{"compound": "amorphous SiO2 with 4.1 OH per nm²", "system": "reaction OH* + Si(nBu)(OH)3 → C4H11O3Si* + H2O (Si(nBu)(OH)3 = butyltrihydroxysilane), 1.45 nm² cell, gas at 10 Pa", "method": "transition-state theory on ωB97M-V//r2SCAN+rVV10", "remark": "r2SCAN+rVV10 missed its lab check on sticking probabilities; one patch of a glass that a learned potential made; the adsorbed and transition states count from slightly different forms of the surface; the reference surface relaxed to a lower form; the slab has a lower form; with estimated vibrations", "Arrhenius parameter E_a for the rate constant from the adsorbed state at 250 °C [eV]": 1.38, "log10 of the rate constant from the adsorbed state in s⁻¹ at 250 °C": 0.1}